Simulation summary

SevenNet-l3i5 (machine-learned potential) predicts that the neutral point defect Cl_N in NiRbC2N2Cl [I4/mmm, #139] (28-atom cell, from the pure elements) has a formation energy E_f of 3.47 eV.
r2SCAN+rVV10 predicts that the neutral point defect v_Ba in BiBaLi [P4/nmm, #129] (24-atom cell, from the pure elements) (remark: doubtful) has a formation energy E_f of 3.64 eV.
WC predicts that the neutral point defect v_Ta in AlPt9Ta2 [P4/mmm, #123] (24-atom cell, from the pure elements) (remark: doubtful: it includes the strain energy of another functional's geometry) has a formation energy E_f of 2.31 eV.
r2SCAN predicts that the neutral point defect v_Te (8-fold site) in Sc7As2Te2 [Imm2, #44] (33-atom cell, from the pure elements) has a formation energy E_f of 3.97 eV.
r2SCAN+D3(BJ) predicts that the neutral point defect v_Sr in Ga5Sr6N [R-3c, #167] (24-atom cell, from the pure elements) has a formation energy E_f of 1.94 eV.
rVV10 gives the neutral point defect F_i in MoWZr2S8 [Pmm2, #25] (24-atom cell, from the pure elements) (remark: doubtful: the cell, or its vacuum, may be too small for this result) a formation energy E_f of -1.69 eV.
LDA gives the neutral point defect v_Zn in ordered Mg0.875Zn0.125 [P-6m2, #187] (48-atom cell, Zn-rich) (remark: doubtful: it includes the strain energy of another functional's geometry) a formation energy E_f of 0.78 eV.
PET-OMat-S (machine-learned potential) gives the neutral point defect Sn_Te in SnZnAg2S2Te2 [Fmm2, #42] (32-atom cell, from the pure elements) a formation energy E_f of 0.37 eV.
BLYP predicts that a neutral Cu interstitial in LaAuO3 [P21/m] (30-atom cell, from the pure elements) (remark: doubtful: it includes the strain energy of another functional's geometry) has a formation energy E_f of 2.10 eV.
PBEsol predicts that the neutral point defect Bi_Pd in BiPd6O8 [Fm-3m, #225] (30-atom cell, from the pure elements) has a formation energy E_f of -0.71 eV.
r2SCAN+rVV10 predicts that a neutral In vacancy (site 3 of 4) in In4GaAl3N8 [Pm] (32-atom cell, from the pure elements) (remark: doubtful: it includes the strain energy of another functional's geometry) has a formation energy E_f of 6.23 eV.
PBEsol predicts that a neutral C vacancy (next to 6 Zr) in Hf2Zr3C2N3 [Cm] (30-atom cell, from the pure elements) has a formation energy E_f of 1.46 eV.
r2SCAN predicts that the neutral point defect Co_Mg (next to 12 Co, 3 Mg and 1 Nb) in Co8NbMg3 [P3m1, #156] (36-atom cell, from the pure elements) has a formation energy E_f of 0.49 eV.
vdW-DF3-opt2 gives the neutral point defect v_Cs in Zn2Mg2CsAs3 [P-4m2, #115] (32-atom cell, from the pure elements) a formation energy E_f of 2.92 eV.
PET-MAD-S 1.6 (machine-learned potential) gives the neutral point defect B_i in Hf3C2Sn [P6_3/mmc, #194] (36-atom cell, from the pure elements) a formation energy E_f of 1.94 eV.
LDA gives the neutral point defect Ga_i in Ga2ZnLa2 [C2/m, #12] (30-atom cell, from the pure elements) (remark: doubtful: it includes the strain energy of another functional's geometry) a formation energy E_f of -0.03 eV.
TM gives the neutral point defect B_i in NbZr4CN4 [R-3m, #166] (30-atom cell, from the pure elements) (remark: doubtful: it includes the strain energy of another functional's geometry) a formation energy E_f of 3.88 eV.
HSE06 gives a neutral Zr vacancy in ZrV4W [F-43m] (24-atom cell, from the pure elements) (remark: doubtful: it includes the strain energy of another functional's geometry) a formation energy E_f of 5.75 eV.
WC gives the neutral point defect v_Zr (next to 6 Mg and 6 Zr) in Zr5Mg4 [I4/mmm, #139] (27-atom cell, Zr-rich) (remark: doubtful: it includes the strain energy of another functional's geometry) a formation energy E_f of 1.84 eV.
HSE06 predicts that the neutral point defect v_Y (site 1 of 3) in Y2Se3 [C2/m, #12] (30-atom cell, Se-rich) (remark: doubtful: it includes the strain energy of another functional's geometry) has a formation energy E_f of 4.43 eV.
MACE-MPA-0 (machine-learned potential) gives the neutral point defect Co_Fe in Pt4Co3Fe [I4/mmm, #139] (32-atom cell, from the pure elements) a formation energy E_f of 0.40 eV.
r2SCAN predicts that the neutral point defect v_O (site 5 of 5) in HfSc2SiO7 [Cm, #8] (44-atom cell, from the pure elements) has a formation energy E_f of 6.77 eV.
optB88-vdW gives a neutral Ge-on-Al antisite in YAlGe [I4/mmm] (30-atom cell, from the pure elements) (remark: doubtful: it includes the strain energy of another functional's geometry) a formation energy E_f of 0.58 eV.
SevenNet-l3i5 (machine-learned potential) predicts that the neutral point defect v_F (next to 2 Cu) in HgCuF5 [P-1, #2] (28-atom cell, from the pure elements) (remark: doubtful) has a formation energy E_f of 1.04 eV.